DFT results

Crystal	Case	Method	Closest bonding distance of adsorbate N to surface Zr [Å]
atomic N adsorbed on the clean ZrN(100) surface	θ = 0.73 nm⁻²	rev-vdW-DF2	2.01